GLLB-SC predicts that CdNa4As2 (space group R-3m, no. 166) ((0001)-plane biaxial strain: +2.4%) has a harmonic mean of the directional hole effective masses of 0.869 mₑ. r2SCAN gives ZnTe (space group P6_422, no. 181) (biaxially strained by -3% in the (10-10) plane, cell otherwise fixed) a harmonic mean of the directional hole effective masses of 0.218 mₑ, a strain energy per atom of 21.91 meV per atom and a half-trace of the in-plane stress tensor (compression negative) of -4.698 GPa. Experiment gives unstrained ZnTe (zinc blende, F-43m) a hole mass of 0.6 m_e (single value). TM predicts that GaCl3 (space group P2_1/c, no. 14) (pressure: 8 GPa) has a harmonic mean of the directional hole effective masses of 1.325 mₑ. r2SCAN predicts that CdCu2SiSe2Te2 (space group C2, no. 5) (-2% uniaxial deformation along [001]) has a harmonic mean of the directional hole effective masses of 0.239 mₑ, a strain energy per atom of 1.407 meV per atom and an axial stress under uniaxial loading (tensile positive) of -0.841 GPa.